Calculated properties

Compound; Space group; Case; measured; Theory; Remark; Surface energy [J/m2]
trigonal ordered Ga0.5Al0.5As0.5Sb0.5 (11-20) surface; P3m1, No. 156; 8.4 Å thick film; -; LDA; doubtful: it includes the strain energy of another functional's geometry; 0.63
tetragonal gallium aluminum phosphide (Ga2AlP3); I-4m2, No. 119; (100) slab, 5.8 Å thick film; -; PET-OMAD-S (machine-learned potential); -; 0.97
cubic BaCl2 (110) surface; Fm-3m, No. 225; 7.7 Å thick film; -; PBEsol+D3(BJ); -; 0.50
orthorhombic ordered PtGe0.5Si0.5 (100) surface; Pmma, No. 51; 7.3 Å thick film; -; PBEsol; -; 0.86
orthorhombic In2NAs (100) surface; Pmn2_1, No. 31; 3.9 Å thick film; -; PBE+D3(BJ); doubtful: it includes the strain energy of another functional's geometry; 0.53
CsCl-type RhFe (110) surface; -; 10.5 Å thick film; -; RPBE; doubtful: it includes the strain energy of another functional's geometry; 1.79
wurtzite ZnS; P63mc; (10-10) surface, 13.1 Å film; -; WC; doubtful: it includes the strain energy of another functional's geometry; 0.47
wurtzite GaP (10-10) surface; -; 6.7 Å thick film; GaP (zinc-blende, F-43m): surface energy = 1.9 J/m² ((110) face); PBE+D3(BJ); doubtful: it includes the strain energy of another functional's geometry; 0.87
hexagonal intermetallic Hg3Li (0001) surface; P6_3/mmc, No. 194; 7.2 Å thick film; -; SevenNet-0 (machine-learned potential); -; 0.16
orthorhombic cobalt telluride (CoTe2); Pnnm, No. 58; (010) slab, 18.6 Å thick film; -; r²SCAN; doubtful: it includes the strain energy of another functional's geometry; 0.23
orthorhombic In3P2As (010) surface; Imm2, No. 44; 19.2 Å thick film; -; MS2; doubtful: it includes the strain energy of another functional's geometry; 0.68
TaWSi4; Cmmm; (100) surface, 6.9 Å film; -; PET-OMat-S (machine-learned potential); -; 1.98